When the reaction CH3CH(CH2)NC* + O* → CH3C(CH2)NC* + OH* on Ni(111) is calculated with r²SCAN+rVV10//rev-vdW-DF2 (remark: the same calculation in rev-vdW-DF2 missed its lab check), the E_a relative to separately adsorbed reactants is 0.89 eV.